First-principles data

Formula & Symmetry & System & Functional & Remark & Result \\
\hline
InAl$_{3}$P$_{4}$ & P-43m, No. 215 & Mg$_{Al}$, an ordered alloy, with the pure elements as reservoirs & r²SCAN with HSE06 band edges & not checked against measurements & defect formation energy at mid-gap 0.54 eV; most stable charge state with the Fermi level at midgap -1 e \\
Ga$_{3}$AlP$_{4}$ & P-43m, No. 215 & F$_{i}$, an ordered alloy, with the pure elements as reservoirs & rev-vdW-DF2 with HSE06 band edges & a lower state may be missing; not checked against measurements & defect formation energy at mid-gap -2.42 eV; most stable charge state with the Fermi level at midgap -1 e \\
CdI2-type HfS$_{2}$ & - & Re$_{Hf}$, with the pure elements as reservoirs & HSE06 hybrid DFT & a hybrid suits this metal reservoir poorly; not checked against measurements & defect formation energy at mid-gap 4.57 eV; most stable charge state with the Fermi level at midgap 0.00 e; E$_{f}$(q = 0, E$_{F}$ = E$_{VBM}$) 4.57 eV; E$_{f}$(q = -1, E$_{F}$ = E$_{VBM}$) 6.13 eV \\
Ge4SeS3 & P-1 & Cd on Ge's site, an ordered alloy, on the 2i site with 3 S neighbours at a mean 2.44 Å, with the pure elements as reservoirs & HSE06 hybrid DFT & not checked against measurements & defect formation energy at mid-gap -0.38 eV; most stable charge state with the Fermi level at midgap 0.00 e; E$_{f}$(q = 0, E$_{F}$ = E$_{VBM}$) -0.38 eV; E$_{f}$(q = -2, E$_{F}$ = E$_{VBM}$) 2.20 eV \\
GaAlSb2 & P-4m2 & Mg on Ga's site, an ordered alloy, with the pure elements as reservoirs & r²SCAN+rVV10 with HSE06 band edges & not checked against measurements & defect formation energy at mid-gap -0.02 eV; most stable charge state with the Fermi level at midgap -1 e \\
GaAl$_{3}$P$_{4}$ & P-43m, No. 215 & In$_{Ga}$, an ordered alloy, with the pure elements as reservoirs & HSE06 hybrid DFT & not checked against measurements & defect formation energy at mid-gap 0.47 eV; most stable charge state with the Fermi level at midgap 0.00 e; E$_{f}$(q = 0, E$_{F}$ = E$_{VBM}$) 0.47 eV \\
Al$_{8}$SbAs$_{7}$ & F-43m, No. 216 & Ag$_{i}$, an ordered alloy, with the pure elements as reservoirs & rev-vdW-DF2 with HSE06 band edges & a lower state may be missing; not checked against measurements & defect formation energy at mid-gap 1.64 eV; most stable charge state with the Fermi level at midgap 1 e \\
MgZn7Se8 & F-43m & interstitial Pt, an ordered alloy, with the pure elements as reservoirs & r²SCAN with HSE06 band edges & a lower state may be missing; not checked against measurements & defect formation energy at mid-gap 2.04 eV; most stable charge state with the Fermi level at midgap 0.00 e \\
CuAu-ordered GaAlAs2 & P-4m2 & Co on Ga's site, an ordered alloy, with the pure elements as reservoirs & HSE06 hybrid DFT & a hybrid suits this metal reservoir poorly; not checked against measurements & defect formation energy at mid-gap 0.65 eV; most stable charge state with the Fermi level at midgap -1 e; E$_{f}$(q = 0, E$_{F}$ = E$_{VBM}$) 1.37 eV; E$_{f}$(q = -1, E$_{F}$ = E$_{VBM}$) 1.57 eV \\
MgAl$_{2}$O$_{4}$ spinel & Fd-3m, No. 227 & Pt$_{Mg}$, with the pure elements as reservoirs & HSE06 hybrid DFT & a hybrid suits this metal reservoir poorly; not checked against measurements & defect formation energy at mid-gap 8.45 eV; most stable charge state with the Fermi level at midgap 0.00 e; E$_{f}$(q = +3, E$_{F}$ = E$_{VBM}$) 3.95 eV; E$_{f}$(q = +2, E$_{F}$ = E$_{VBM}$) 4.61 eV; E$_{f}$(q = +1, E$_{F}$ = E$_{VBM}$) 5.55 eV; E$_{f}$(q = 0, E$_{F}$ = E$_{VBM}$) 8.45 eV \\
Mg$_{3}$CdTe$_{4}$ & P-43m, No. 215 & Se$_{Te}$, an ordered alloy, with the pure elements as reservoirs & r²SCAN+rVV10 with HSE06 band edges & not checked against measurements & defect formation energy at mid-gap -0.62 eV; most stable charge state with the Fermi level at midgap 0.00 e \\
InAl$_{3}$As$_{4}$ & P-43m, No. 215 & Cr$_{Al}$, an ordered alloy, with the pure elements as reservoirs & r²SCAN with HSE06 band edges & not checked against measurements & defect formation energy at mid-gap 1.75 eV; most stable charge state with the Fermi level at midgap 0.00 e \\
tetragonal PbTiO$_{3}$ & P4mm, No. 99 & vanadium at the lead position, with the pure elements as reservoirs & HSE06 hybrid DFT & a hybrid suits this metal reservoir poorly; not checked against measurements & defect formation energy at mid-gap -2.53 eV; most stable charge state with the Fermi level at midgap 1 e; E$_{f}$(q = +3, E$_{F}$ = E$_{VBM}$) -6.30 eV; E$_{f}$(q = +1, E$_{F}$ = E$_{VBM}$) -4.09 eV; E$_{f}$(q = 0, E$_{F}$ = E$_{VBM}$) -1.65 eV; E$_{f}$(q = -1, E$_{F}$ = E$_{VBM}$) 1.26 eV \\
2H-MoTe$_{2}$ & - & Ir$_{Mo}$, with the pure elements as reservoirs & HSE06 hybrid DFT & a hybrid suits this metal reservoir poorly; not checked against measurements & defect formation energy at mid-gap 1.29 eV; most stable charge state with the Fermi level at midgap 0.00 e; E$_{f}$(q = +1, E$_{F}$ = E$_{VBM}$) 0.94 eV; E$_{f}$(q = 0, E$_{F}$ = E$_{VBM}$) 1.29 eV; E$_{f}$(q = -1, E$_{F}$ = E$_{VBM}$) 2.11 eV \\
bixbyite Sc$_{2}$O$_{3}$ & - & Au$_{Sc}$, on the 24d site with 6 O neighbours at a mean 2.12 Å, with the pure elements as reservoirs & r²SCAN with HSE06 band edges & not checked against measurements & defect formation energy at mid-gap 10.22 eV; most stable charge state with the Fermi level at midgap 0.00 e \\
MgZnSe2 & P-4m2 & Cd on Zn's site, an ordered alloy, with the pure elements as reservoirs & rev-vdW-DF2 with HSE06 band edges & not checked against measurements & defect formation energy at mid-gap 0.30 eV; most stable charge state with the Fermi level at midgap 0.00 e \\
antimonselite (Sb$_{2}$Se$_{3}$) & - & Au$_{Sb}$, on the 4c site with 6 Se neighbours at a mean 2.95 Å, with the pure elements as reservoirs & rev-vdW-DF2 with HSE06 band edges & not checked against measurements & defect formation energy at mid-gap 1.22 eV; most stable charge state with the Fermi level at midgap -1 e \\
Al4Sb3As & P-43m & Bi on Al's site, an ordered alloy, with the pure elements as reservoirs & HSE06 hybrid DFT & not checked against measurements & defect formation energy at mid-gap 1.92 eV; most stable charge state with the Fermi level at midgap 0.00 e; E$_{f}$(q = +2, E$_{F}$ = E$_{VBM}$) 1.21 eV; E$_{f}$(q = +1, E$_{F}$ = E$_{VBM}$) 1.34 eV; E$_{f}$(q = 0, E$_{F}$ = E$_{VBM}$) 1.92 eV \\
rhombohedral Bi$_{2}$Se$_{3}$ & - & Ga$_{Bi}$, with the pure elements as reservoirs & rev-vdW-DF2 with HSE06 band edges & not checked against measurements & defect formation energy at mid-gap 0.12 eV; most stable charge state with the Fermi level at midgap 0.00 e \\
Ga$_{7}$AlAs$_{8}$ & F-43m, No. 216 & Gd$_{Ga}$, an ordered alloy, on the 24g site with 4 As neighbours at a mean 2.46 Å, with the pure elements as reservoirs & HSE06 hybrid DFT & the guest's 4f shell is frozen; not checked against measurements & defect formation energy at mid-gap -0.15 eV; most stable charge state with the Fermi level at midgap 0.00 e; E$_{f}$(q = 0, E$_{F}$ = E$_{VBM}$) -0.15 eV \\
Al$_{7}$BN$_{8}$ & Cm, No. 8 & Nb$_{B}$, an ordered alloy, with the pure elements as reservoirs & rev-vdW-DF2 with HSE06 band edges & not converged with the cell's size; not checked against measurements & defect formation energy at mid-gap 0.49 eV; most stable charge state with the Fermi level at midgap 2 e \\
Al$_{2}$SbAs & P-4m2, No. 115 & N$_{i}$, an ordered alloy, with the pure elements as reservoirs & r²SCAN+rVV10 with HSE06 band edges & a lower state may be missing; not checked against measurements & defect formation energy at mid-gap 1.00 eV; most stable charge state with the Fermi level at midgap 0.00 e \\
ScAl$_{7}$N$_{8}$ & Cm, No. 8 & Pt$_{Al}$, an ordered alloy, on the 2a site with 4 N neighbours at a mean 1.91 Å, with the pure elements as reservoirs & r²SCAN with HSE06 band edges & not checked against measurements & defect formation energy at mid-gap 7.16 eV; most stable charge state with the Fermi level at midgap 0.00 e \\
Zn2SnO4 & P4122 & Mo on Zn's site, on the 4a site with 6 O neighbours at a mean 2.13 Å, with the pure elements as reservoirs & r²SCAN with HSE06 band edges & a lower state may be missing; not checked against measurements & defect formation energy at mid-gap -1.27 eV; most stable charge state with the Fermi level at midgap 2 e \\